According to r²SCAN, Bi1 Ca5 Ge2 (I4/mcm) has a volume of 28.7 Å³ per atom.
According to r²SCAN, the 193Ir Mössbauer spectrum of TaFeNiIr (Pmmm) has a quadrupole splitting (Ir) of 0.97 mm/s, a field gradient Vzz (Ir) of 6.00 ×10²¹ V/m² and a field gradient's asymmetry (Ir) of 0.56.
At the r2SCAN+rVV10 level, orthorhombic InI(001) with a trigonal BiPO₄(10-10) overlayer shows a work of separation of 0.58 J/m² and an interface dipole of 0.43 eV.
At the HSE06 level, Ac2 Mn1 Na1 O6 (P2₁/c) shows a sizes of the largest moments within atomic spheres (Mn) of 2.73 μB and a sizes of the largest moments within atomic spheres (O) of 0.50 μB.
At the r²SCAN level, the 189Os Mössbauer effect in B1 Eu2 Os2 Si2 (C2/m) shows a quadrupole coupling (Os) of 5.76 mm/s, a field gradient Vzz (Os) of 8.09 ×10²¹ V/m² and a field gradient's asymmetry (Os) of 0.47.
According to r2SCAN + SOC, Gd1 Rb1 Se4 (P4/nbm) has an orbital moments (spins along c, Gd) of 0.015 μB and an orbital moments (spins along a, Gd) of 0.019 μB.
According to r²SCAN, Dy1 Mo1 O6 Pa1 (P4₂nm) (remark: 4f levels left out) has a formation energy with spin-orbit coupling of -3.210 eV/atom.
According to r²SCAN, Au1 F4 K1 (I4/mcm) has a field gradient Vzz (Au) of -18.3 ×10²¹ V/m² and a field gradient's asymmetry (Au) of 0.09.
According to r²SCAN, the 197Au Mössbauer effect in Au1 Ni2 Pt1 (P4/nmm) has a quadrupole splitting (Au) of 0.69 mm/s, a field gradient Vzz (Au) of 6.53 ×10²¹ V/m² and a field gradient's asymmetry (Au) of 0.00.
At the r2SCAN with HSE06 band edges level, an oxygen interstitial in TiO₂(B) (C2/m) (defect formation energy minimized over growth conditions) shows a formation energy with Fermi level at valence band top (charge +3) of -1.54 eV.
According to r2SCAN with HSE06 band edges, hydrogen at an interstitial site in Cd2 Mg1 O4 Zn1 (Imma) (defect formation energy minimized over growth conditions) has a formation energy with Fermi level in mid gap of 0.18 eV.
At the r²SCAN level, Cu1 F1 S1 (P-1) shows a states at Fermi level of 0.25 per eV per atom and an unenhanced Sommerfeld coefficient of 1.80 mJ/(mol K²).
At the r²SCAN level, C2 Ir1 N7 Sr6 (P2₁2₁2) shows a field gradient Vzz (Ir) of -65.9 ×10²¹ V/m², a field gradient's asymmetry (Ir) of 0.12, a quadrupole coupling size (Ir) of 1301 MHz, a highest NQR line (Ir) of 652 MHz and a field gradient Vzz (C) of -4.41 ×10²¹ V/m².
At the r²SCAN level, Pt1 Rh8 Y3 (R-3m) shows a field gradient Vzz (Pt) of -19.6 ×10²¹ V/m² and a field gradient's asymmetry (Pt) of 0.00.
According to r2SCAN with HSE06 band edges, a niobium interstitial in Dy1 Nb1 O4 (I4₁/a) (remark: 4f levels left out) has a transition level above valence band (+1/0) of 4.36 eV, a transition level below conduction band (+1/0) of 1.09 eV, a transition level above valence band (0/-1) of 4.64 eV and a transition level below conduction band (0/-1) of 0.81 eV.
At the r2SCAN with HSE06 band edges level, an oxygen interstitial in B-Nb₂O₅ (C2/c) (defect formation energy minimized over growth conditions) shows a formation energy with Fermi level at valence band top (charge +2) of -0.01 eV and a formation energy with Fermi level at valence band top (charge +1) of 1.12 eV.